{"formula": "a-InGaZnO₄ cooled at a rate of 3 × 10¹² K/s", "case": "O atom (bonded to 1 In and 3 Zn; 3.58 Å from the defect) at an O vacancy holding one H (charge +1; as H on metal; the missing O was bonded to 1 Ga and 3 Zn; nearest metals Ga at 1.8 Å, Zn at 1.9 Å, Zn at 2.9 Å, Zn at 3.1 Å and Ga at 3.3 Å)", "xc": "r²SCAN", "remark": "not checked against measurements; a learned potential made the glass; includes a lasting rearrangement of the glass; without the cell's charged background, about 0.2 eV higher per unit of positive charge; with the core hole its sign may differ", "initial-state O 1s binding-energy shift (relative to its element's mean in the defect-free film) [eV]": 0.30, "initial-state O 1s binding-energy shift (relative to the same atom without the defect) [eV]": -0.03}
{"formula": "amorphous indium gallium zinc oxide with an atomic ratio of In:Ga:Zn = 3:2:1", "case": "O atom (bonded to 3 In and 1 Ga; 2.58 Å from the defect) (the lower in shift of 2 such) at an O vacancy holding one H (charge +1; as H on metal; the missing O was bonded to 2 In and 2 Ga; nearest metals Ga at 2.1 Å, In at 2.2 Å, In at 2.2 Å, Ga at 2.4 Å and In at 3.5 Å)", "xc": "r²SCAN", "remark": "not checked against measurements; a learned potential made the glass; without the cell's charged background, about 0.2 eV higher per unit of positive charge; with the core hole its sign may differ", "initial-state O 1s binding-energy shift (relative to its element's mean in the defect-free film) [eV]": 0.46, "initial-state O 1s binding-energy shift (relative to the same atom without the defect) [eV]": 0.37}
{"formula": "amorphous indium gallium zinc oxide with an atomic ratio of In:Ga:Zn = 10:1:1", "case": "O atom (bonded to 3 In and 1 Zn; 2.45 Å from the defect) at an O vacancy (charge +2; the missing O was bonded to 3 In and 1 Zn; nearest metals Zn at 2.3 Å, In at 2.3 Å, In at 2.4 Å, In at 2.7 Å and Zn at 3.1 Å)", "xc": "r²SCAN", "remark": "not checked against measurements; a learned potential made the glass; without the cell's charged background, about 0.2 eV higher per unit of positive charge; with the core hole its sign may differ", "initial-state O 1s binding-energy shift (relative to its element's mean in the defect-free film) [eV]": 0.93, "initial-state O 1s binding-energy shift (relative to the same atom without the defect) [eV]": 0.57}
{"formula": "amorphous indium gallium zinc oxide with an atomic ratio of In:Ga:Zn = 3:1:2", "case": "O atom (bonded to 2 In and 1 Zn; 3.14 Å from the defect) at an O vacancy holding one H (charge +1; as H on metal; the missing O was bonded to 2 In, 1 Ga and 1 Zn; nearest metals In at 2.0 Å, In at 2.2 Å, Ga at 2.3 Å, Zn at 2.9 Å and Ga at 3.3 Å)", "xc": "r²SCAN", "remark": "not checked against measurements; a learned potential made the glass; without the cell's charged background, about 0.2 eV higher per unit of positive charge; with the core hole its sign may differ", "initial-state O 1s binding-energy shift (relative to its element's mean in the defect-free film) [eV]": -0.59, "initial-state O 1s binding-energy shift (relative to the same atom without the defect) [eV]": 0.05}
{"formula": "In-Zn-O in the amorphous phase (In:Zn at. ratio 2:1)", "case": "O atom (bonded to 4 In; 3.52 Å from the defect) at interstitial H (charge -1; as H on metal; nearest metals In at 1.9 Å, In at 2.1 Å, In at 3.6 Å, In at 3.7 Å and In at 3.8 Å)", "xc": "r²SCAN", "remark": "not checked against measurements; a learned potential made the glass; usually not the lowest form at this charge; without the cell's charged background, about 0.2 eV higher per unit of positive charge; with the core hole its sign may differ", "initial-state O 1s binding-energy shift (relative to its element's mean in the defect-free film) [eV]": -0.04, "initial-state O 1s binding-energy shift (relative to the same atom without the defect) [eV]": -0.10}
{"formula": "amorphous In-Ga-Zn oxide (In:Ga:Zn = 2:1:1)", "case": "O atom (of a hydroxyl; neighbours Zn at 2.01 Å (which has 4 O), In at 2.29 Å (6 O), In at 2.40 Å (5 O); H at 0.993 Å; 0.99 Å from the defect) at interstitial H (charge +1; as a hydroxyl; nearest metals Zn at 2.3 Å, Zn at 2.3 Å, In at 2.6 Å, Ga at 2.8 Å and In at 3.0 Å)", "xc": "r²SCAN", "remark": "not checked against measurements; a learned potential made the glass; without the cell's charged background, about 0.2 eV higher per unit of positive charge; with the core hole its sign may differ", "initial-state O 1s binding-energy shift (relative to its element's mean in the defect-free film) [eV]": 1.18, "initial-state O 1s binding-energy shift (relative to the same atom without the defect) [eV]": 0.96}
{"formula": "amorphous indium gallium zinc oxide with an atomic ratio of In:Ga:Zn = 1:3:6", "case": "O atom (bonded to 2 In and 2 Zn; 3.20 Å from the defect) at interstitial H (charge -1; as a hydroxyl; nearest metals Zn at 2.4 Å, Ga at 2.4 Å, Zn at 2.6 Å, Ga at 2.9 Å and Zn at 3.2 Å)", "xc": "r²SCAN", "remark": "not checked against measurements; a learned potential made the glass; it may ionize in a larger cell; metals trap two of the electrons, and in HSE06 such forms are almost never as stable as charge +1; without the cell's charged background, about 0.2 eV higher per unit of positive charge; with the core hole its sign may differ", "initial-state O 1s binding-energy shift (relative to its element's mean in the defect-free film) [eV]": -0.27, "initial-state O 1s binding-energy shift (relative to the same atom without the defect) [eV]": -0.15}
{"formula": "amorphous indium gallium zinc oxide with an atomic ratio of In:Ga:Zn = 1:2:1", "case": "O atom (bonded to 1 In, 1 Ga and 1 Zn; 2.37 Å from the defect) at an O vacancy holding two H (charge 0; as two H on metals; the missing O was bonded to 3 In; nearest metals In at 2.1 Å, In at 2.1 Å, In at 2.1 Å, Ga at 3.2 Å and Zn at 3.7 Å)", "xc": "r²SCAN", "remark": "not checked against measurements; a learned potential made the glass; with the core hole its sign may differ", "initial-state O 1s binding-energy shift (relative to its element's mean in the defect-free film) [eV]": -0.36, "initial-state O 1s binding-energy shift (relative to the same atom without the defect) [eV]": 0.06}
{"formula": "amorphous Ga2O3", "case": "O atom (bonded to 3 Ga; 3.19 Å from the defect) at an O vacancy (charge 0; the missing O was bonded to 3 Ga; nearest metals Ga at 1.7 Å, Ga at 1.9 Å, Ga at 3.1 Å, Ga at 3.2 Å and Ga at 3.7 Å)", "xc": "r²SCAN", "remark": "not checked against measurements; a learned potential made the glass; includes a lasting rearrangement of the glass; with the core hole its sign may differ", "initial-state O 1s binding-energy shift (relative to its element's mean in the defect-free film) [eV]": -0.21, "initial-state O 1s binding-energy shift (relative to the same atom without the defect) [eV]": 0.01}
{"formula": "amorphous In-Zn oxide (In:Zn = 1:5)", "case": "O atom (bonded to 1 In and 3 Zn; 3.86 Å from the defect) at interstitial H (charge -1; as H on metal; nearest metals Zn at 1.7 Å, Zn at 1.9 Å, Zn at 2.3 Å, Zn at 2.6 Å and Zn at 3.1 Å)", "xc": "r²SCAN", "remark": "not checked against measurements; a learned potential made the glass; usually not the lowest form at this charge; without the cell's charged background, about 0.2 eV higher per unit of positive charge; with the core hole its sign may differ", "initial-state O 1s binding-energy shift (relative to its element's mean in the defect-free film) [eV]": 0.16, "initial-state O 1s binding-energy shift (relative to the same atom without the defect) [eV]": 0.01}